transition-state theory on r2SCAN+rVV10 run on SiOCH, modeled as methylated amorphous SiO2 with 2.8 Si-CH3 and 1.4 OH per nm², reaction O-H* + Hf(NEtMe)4 → O-Hf(NEtMe)3* + HNEtMe (Hf(NEtMe)4 = tetrakis(ethylmethylamido)hafnium), surface cell area 1.45 nm², p = 10 Pa (remark: not checked against measurements; an upper limit; one patch of a glass that a learned potential made; the slab may have a lower form) finished: k_B T² d ln k_des/dT for the gaseous product at 250 °C = 0.92 eV, log10(A_des / s⁻¹) for the gaseous product at 250 °C = 17.5, common logarithm of k_des in s⁻¹ for the volatile product at 250 °C = 8.7